Simulation summary

Compound & System & Theory & Remark & ²⁹Si principal hyperfine coupling constant (smallest in magnitude) [MHz] & Median-magnitude eigenvalue of A(²⁹Si) [MHz] & ²⁹Si principal hyperfine coupling constant of largest magnitude [MHz] \\
\hline
diamond cubic elemental silicon & Vac$_\text{Si}$–O$_\text{i}$, charge -1, spin 1/2, about C2v symmetry, nucleus: Si with 4 Si at 2.36 to 2.37 Å, 6.08 Å from the atom with the most spin, mean of 2 alike & HSE06 & the isotropic part lacks core polarization & -10.1 & -10.4 & -15.4 \\